Calculated properties

| formula | space group | case | method | remark | energy relative to the C2 order [meV/atom] |
|---|---|---|---|---|---|
| triclinic Nb3 P4 Ta1 | P1, No. 1 | Cm order | HSEsol | doubtful: it includes the strain energy of another functional's geometry | -0.167 |